Crystal & System & Method & Remark & Result \\
\hline
reaction Cu(acac)2* → Cu(CH3C(O)CHC(CH2)O)(acac)* + H* on Al-terminated θ-CuAl2(001) precovered with 16.4 H per nm² & 1.83 nm² cell, acac: acetylacetonate & harmonic transition-state theory on optB88-vdW//rev-vdW-DF2 & the same calculation in rev-vdW-DF2 missed its lab check on clean surfaces' barriers; the surface itself rearranges; the layer rearranges into a higher form than its reference, and a lower one may exist; the barrier may be too high, as the path starts above the reactants' lowest state; may include a further rebuilding of the surface; may be too fast, as any rise to the separated fragments isn't counted & log10 k_f(200 °C) in s⁻¹ -5.1; log10 k_f(300 °C) in s⁻¹ -2.1; log10 k_f(400 °C) in s⁻¹ 0.1 \\
adsorbed NH3 + adsorbed Br → adsorbed NH2 + adsorbed HBr on Si-terminated Mo5Si3(110) & - & harmonic transition-state theory on r²SCAN+rVV10//rev-vdW-DF2 & the same calculation in rev-vdW-DF2 missed its lab check on barriers & log10 of the forward rate constant in s⁻¹ at 200 °C, per site at unit coverages -4.3; log10 of the forward rate constant in s⁻¹ at 300 °C, per site at unit coverages -1.4; log10 of the forward rate constant in s⁻¹ at 400 °C, per site at unit coverages 0.7; log₁₀(k_−1/s⁻¹), reverse step, per site with θ = 1 for each reacting adsorbate, T = 300 °C 8.4 \\
dissociation of adsorbed SiClI into adsorbed SiCl and I on Ni/Si-terminated NiSi(010) (b < a < c setting) & - & harmonic transition-state theory on r²SCAN+rVV10//rev-vdW-DF2 & the same calculation in rev-vdW-DF2 missed its lab check on barriers & log10 k_f(200 °C) in s⁻¹ 9.6; log10 k_f(300 °C) in s⁻¹ 10.2; log10 k_f(400 °C) in s⁻¹ 10.6; log₁₀(k_−1/s⁻¹), reverse step, per site with θ = 1 for each reacting adsorbate, T = 300 °C 7.0 \\
the reaction MoCp2Cl2* → MoCpCl2* + (Cp)* on Mo(110) precovered with 9.1 CO per nm² & 1.75 nm² cell & harmonic transition-state theory on optB88-vdW//rev-vdW-DF2 & the same calculation in rev-vdW-DF2 missed its lab check on clean surfaces' barriers; an adsorbed state may be short-lived; the barrier may be far too high, as the path may not begin at the reactant's lowest pose; no saddle, and the path may rise further; may be too fast, as any rise to the separated fragments isn't counted & log10 k_f(200 °C) in s⁻¹ 2.1; log10 k_f(300 °C) in s⁻¹ 4.2; log10 k_f(400 °C) in s⁻¹ 5.7 \\
the reaction MoO2Br2* → MoO2Br* + Br* on Si-terminated Mo3Si(110) precovered with 7.4 Br per nm² & 1.35 nm² cell & harmonic transition-state theory on rev-vdW-DF2 & this method missed its lab check on clean surfaces' barriers; only an estimate, as no saddle converged; may be too fast, as any rise to the separated fragments isn't counted & log10 k_f(200 °C) in s⁻¹ -4.4; log10 k_f(300 °C) in s⁻¹ -1.9; log10 k_f(400 °C) in s⁻¹ -0.1; log10 of the reactive sticking coefficient at 300 °C, neglecting site blocking by the layer -16.0 \\
CO loss from adsorbed Ir(hfac)(CO)2, Ir(hfac)(CO)2* → Ir(hfac)(CO)* + CO*, on Ir(111) at an B precoverage of 23.0 nm⁻² & 1.61 nm² cell, hfac: hexafluoroacetylacetonate & harmonic transition-state theory on rev-vdW-DF2 & this method missed its lab check on clean surfaces' barriers; the surface itself rearranges; the layer rearranges into a higher form than its reference, and a lower one may exist; the layer has a lower arrangement that the search missed; the search may have missed a lower arrangement of the layer; may be too fast, as any rise to the separated fragments isn't counted & log10 k_f(200 °C) in s⁻¹ 5.1; log10 k_f(300 °C) in s⁻¹ 6.7; log10 k_f(400 °C) in s⁻¹ 7.8 \\
*CH2CH(CH2)O + *O → *CH2CH(CH)O + *OH on Pt(111) & - & harmonic transition-state theory on optB88-vdW//rev-vdW-DF2 & the same calculation in rev-vdW-DF2 missed its lab check on barriers & log10 of the forward rate constant in s⁻¹ at 200 °C, per site at unit coverages -0.5; log10 of the forward rate constant in s⁻¹ at 300 °C, per site at unit coverages 1.9; log10 of the forward rate constant in s⁻¹ at 400 °C, per site at unit coverages 3.5; log₁₀(k_−1/s⁻¹), reverse step, per site with θ = 1 for each reacting adsorbate, T = 300 °C 7.0 \\
SiH3Cl(ads) → SiH2Cl(ads) + H(ads) on Si-terminated NbSi2(10-12), CH3-precovered at 7.8 nm⁻² & supercell area of 1.53 nm² & harmonic transition-state theory on optB88-vdW//rev-vdW-DF2 & the same calculation in rev-vdW-DF2 missed its lab check on clean surfaces' barriers; the surface itself rearranges; the layer rearranges into a higher form than its reference, and a lower one may exist; may include a further rebuilding of the surface & log10 k_f(200 °C) in s⁻¹ 12.9; log10 k_f(300 °C) in s⁻¹ 13.0; log10 k_f(400 °C) in s⁻¹ 13.1; log₁₀(k_−1/s⁻¹), reverse step, per site with θ = 1 for each reacting adsorbate, T = 300 °C 8.5 \\
step TiBr4* + SiI3* → TiBr3* + SiBrI3* on the Si-terminated (021) facet of C49-TiSi2 (axes a < c < b) & - & harmonic transition-state theory on r²SCAN+rVV10//rev-vdW-DF2 & the same calculation in rev-vdW-DF2 missed its lab check on barriers; an adsorbed state has a lower form, perhaps behind a barrier; the surface itself rearranges; an adsorbate has partly split; close to its periodic image, so may depend on the cell's size; only an estimate, as no saddle converged; further bonds break past the saddle & log10 of the forward rate constant in s⁻¹ at 200 °C, per site at unit coverages 4.0; log10 of the forward rate constant in s⁻¹ at 300 °C, per site at unit coverages 5.4; log10 of the forward rate constant in s⁻¹ at 400 °C, per site at unit coverages 6.4 \\
the reaction Ru(hfac)2(CO)2* → Ru(hfac)2(CO)* + CO* on Ru(0001) precovered with 3.8 CO per nm² & 1.59 nm² cell, hfac: hexafluoroacetylacetonate & harmonic transition-state theory on optB88-vdW//rev-vdW-DF2 & the same calculation in rev-vdW-DF2 missed its lab check on clean surfaces' barriers; may be too fast, as any rise to the separated fragments isn't counted & log10 k_f(200 °C) in s⁻¹ 11.7; log10 k_f(300 °C) in s⁻¹ 11.9; log10 k_f(400 °C) in s⁻¹ 12.1 \\
SiHBr(ads) → SiBr(ads) + H(ads) on HfSi(210) (Si termination, b < c < a setting) & - & harmonic transition-state theory on RPBE//rev-vdW-DF2 & - & log10 k_f(200 °C) in s⁻¹ 9.0; log10 k_f(300 °C) in s⁻¹ 9.8; log10 k_f(400 °C) in s⁻¹ 10.2; log₁₀(k_−1/s⁻¹), reverse step, per site with θ = 1 for each reacting adsorbate, T = 300 °C 11.3 \\
reaction Rh(acac)(cod)* → Rh(cyclo[CCH2CH2CHCHCH2CH2CH])(acac)* + H* on Rh(211) precovered with 11.2 H per nm² & 1.78 nm² cell, acac: acetylacetonate, cod: 1,5-cyclooctadiene & harmonic transition-state theory on RPBE//rev-vdW-DF2 & may be too fast, as any rise to the separated fragments isn't counted; the reactant is unbound in this method, so this means little & log10 k_f(200 °C) in s⁻¹ 13.0; log10 k_f(300 °C) in s⁻¹ 13.1; log10 k_f(400 °C) in s⁻¹ 13.1 \\
CHCHNH2* dissociation to CHCHNH* + H* on the CoSi2(110) surface exposing both Co and Si & - & harmonic transition-state theory on rev-vdW-DF2 & this method missed its lab check on barriers & log10 k_f(200 °C) in s⁻¹ 5.0; log10 k_f(300 °C) in s⁻¹ 6.6; log10 k_f(400 °C) in s⁻¹ 7.7; log₁₀(k_−1/s⁻¹), reverse step, per site with θ = 1 for each reacting adsorbate, T = 300 °C 1.4 \\
Cl loss from Si2Cl6* to give SiCl2SiCl3* and Cl* on the Si-terminated (10-12) facet of TaSi2 already carrying 5.2 I adatoms per nm² & supercell area of 1.53 nm² & harmonic transition-state theory on r²SCAN+rVV10//rev-vdW-DF2 & the same calculation in rev-vdW-DF2 missed its lab check on clean surfaces' barriers; the saddle has no imaginary mode on a rigid slab; may be too fast, as any rise to the separated fragments isn't counted & log10 k_f(200 °C) in s⁻¹ -6.2; log10 k_f(300 °C) in s⁻¹ -3.1; log10 k_f(400 °C) in s⁻¹ -0.9; log10 of the reactive sticking coefficient at 300 °C, neglecting site blocking by the layer -15.2 \\
the reaction TaH3Cp2* + H* → TaH2Cp2* + H2* on N-terminated ε-TaN(10-11) & - & harmonic transition-state theory on r²SCAN+rVV10//rev-vdW-DF2 & the same calculation in rev-vdW-DF2 missed its lab check on barriers; an adsorbate's ring lies on the surface, and has nearly left its metal; the barrier may be far too high, as the path may not begin at the reactant's lowest pose; no saddle, and the path may rise further; a reactant or product has no intact minimum & log10 of the forward rate constant in s⁻¹ at 200 °C, per site at unit coverages -19.5; log10 of the forward rate constant in s⁻¹ at 300 °C, per site at unit coverages -13.5; log10 of the forward rate constant in s⁻¹ at 400 °C, per site at unit coverages -9.3 \\
surface reaction Al(CH2CHCH2)(CH3)_ads → Al(CH3)_ads + CH2CHCH2_ads on Ni2Al3(10-11), Al termination & - & harmonic transition-state theory on rev-vdW-DF2 & this method missed its lab check on barriers & log10 k_f(200 °C) in s⁻¹ 9.6; log10 k_f(300 °C) in s⁻¹ 10.2; log10 k_f(400 °C) in s⁻¹ 10.6; log₁₀(k_−1/s⁻¹), reverse step, per site with θ = 1 for each reacting adsorbate, T = 300 °C 4.1 \\
reaction Ru(dmbd)(CO)3* → Ru(CH3C(CH2)C(CH2)CH2)(CO)3* + H* on Al-terminated RuAl(100) precovered with 4.3 C2H5 per nm² & 1.61 nm² cell, dmbd: 2,3-dimethylbutadiene & harmonic transition-state theory on r²SCAN+rVV10//rev-vdW-DF2 & the same calculation in rev-vdW-DF2 missed its lab check on clean surfaces' barriers; may be too fast, as any rise to the separated fragments isn't counted & log10 k_f(200 °C) in s⁻¹ -7.3; log10 k_f(300 °C) in s⁻¹ -4.2; log10 k_f(400 °C) in s⁻¹ -2.0; log10 of the reactive sticking coefficient at 300 °C, neglecting site blocking by the layer -17.0 \\
the reaction CHCHCCHC* → CHCHCCC* + H* on Al/Cu-terminated η2-CuAl(001) (axes b < c < a) & - & harmonic transition-state theory on r²SCAN+rVV10//rev-vdW-DF2 & the same calculation in rev-vdW-DF2 missed its lab check on barriers & log10 k_f(200 °C) in s⁻¹ -3.1; log10 k_f(300 °C) in s⁻¹ -0.2; log10 k_f(400 °C) in s⁻¹ 1.9; log₁₀(k_−1/s⁻¹), reverse step, per site with θ = 1 for each reacting adsorbate, T = 300 °C 3.0 \\
reaction Ni(Me-amd)2* → Ni(CH3NC(CH3)NCH2)(Me-amd)* + H* on Al/Ni-terminated NiAl(110) precovered with 5.5 C2H5 per nm² & 1.64 nm² cell, Me-amd: N,N'-dimethylacetamidinate & harmonic transition-state theory on optB88-vdW//rev-vdW-DF2 & the same calculation in rev-vdW-DF2 missed its lab check on clean surfaces' barriers; the layer rearranges into a lower form than its reference; the barrier may be far too high, as the path may not begin at the reactant's lowest pose; counts from the reactant's rearranged layer; the top may be too high, as its layer is in a higher form than the reactant's; the search may have missed a lower arrangement of the layer; getting through the layer probably has a higher barrier; may be too fast, as any rise to the separated fragments isn't counted & log10 k_f(200 °C) in s⁻¹ -11.7; log10 k_f(300 °C) in s⁻¹ -8.3; log10 k_f(400 °C) in s⁻¹ -5.8 \\
the reaction Al(C2H5)3Cl* + ZrCp2Cl* → Zr(C2H5)Cp2Cl* + Al(C2H5)2Cl* on Al-terminated D023-ZrAl3(110) & - & harmonic transition-state theory on rev-vdW-DF2 & this method missed its lab check on barriers; the path's real top is probably higher; only an estimate, as no saddle converged & log10 of the forward rate constant in s⁻¹ at 200 °C, per site at unit coverages 0.0; log10 of the forward rate constant in s⁻¹ at 300 °C, per site at unit coverages 2.2; log10 of the forward rate constant in s⁻¹ at 400 °C, per site at unit coverages 3.8; log₁₀(k_−1/s⁻¹), reverse step, per site with θ = 1 for each reacting adsorbate, T = 300 °C 3.4 \\
SiH2Cl2* → SiHCl2* + H* on Si-precovered Co/Si-terminated CoSi(100) (13.7 Si/nm²) & supercell area of 1.17 nm² & harmonic transition-state theory on optB88-vdW//rev-vdW-DF2 & the same calculation in rev-vdW-DF2 missed its lab check on clean surfaces' barriers & log10 k_f(200 °C) in s⁻¹ 7.3; log10 k_f(300 °C) in s⁻¹ 8.2; log10 k_f(400 °C) in s⁻¹ 8.8; log₁₀(k_−1/s⁻¹), reverse step, per site with θ = 1 for each reacting adsorbate, T = 300 °C 0.0; log10 of the reactive sticking coefficient at 300 °C -3.5 \\
Al(CH3)2Cl* → Al(CH3)2* + Cl* on Rh-precovered Al/Rh-terminated RhAl(110) (15.8 Rh/nm²) & supercell area of 1.01 nm² & harmonic transition-state theory on rev-vdW-DF2 & this method missed its lab check on clean surfaces' barriers; an adsorbed state may be short-lived; it may split as it lands; may be too fast, as any rise to the separated fragments isn't counted & log10 k_f(200 °C) in s⁻¹ 9.9; log10 k_f(300 °C) in s⁻¹ 10.3; log10 k_f(400 °C) in s⁻¹ 10.6 \\
the reaction SiHCl3* → SiHCl2* + Cl* on Ru/Si-terminated CsCl-type RuSi(110) precovered with 6.2 CO per nm² & 0.97 nm² cell & harmonic transition-state theory on rev-vdW-DF2 & this method missed its lab check on clean surfaces' barriers; DFT didn't follow the whole path & log10 k_f(200 °C) in s⁻¹ -1.9; log10 k_f(300 °C) in s⁻¹ 0.4; log10 k_f(400 °C) in s⁻¹ 2.0; log10 of the reactive sticking coefficient at 300 °C, neglecting site blocking by the layer -11.8 \\
reaction H2* → 2 H* on Si-terminated tetragonal WSi2(112) precovered with 14.5 Si per nm² & supercell area of 1.24 nm² & harmonic transition-state theory on optB88-vdW//rev-vdW-DF2 & the same calculation in rev-vdW-DF2 missed its lab check on clean surfaces' barriers; the surface itself rearranges; the layer rearranges into a lower form than its reference; an adsorbed state may be short-lived; the search may have missed a lower arrangement of the layer & log10 k_f(200 °C) in s⁻¹ 4.1; log10 k_f(300 °C) in s⁻¹ 4.9; log10 k_f(400 °C) in s⁻¹ 5.5 \\